## hydroxylated monoclinic HfO2(-111), with 2.3 terminal OH and 2.3 bridging OH per nm², after replacing 4.6 OH per nm² by Br, 1.31 nm² cell
r2SCAN+rVV10 results
remark: from a provisional projection
average ICOHP of the Br-Hf bonds for added Br coordinated to 2 Hf: -2.86 eV
⟨ICOBI⟩(Br–Hf), added Br, CN_Hf = 2: 0.49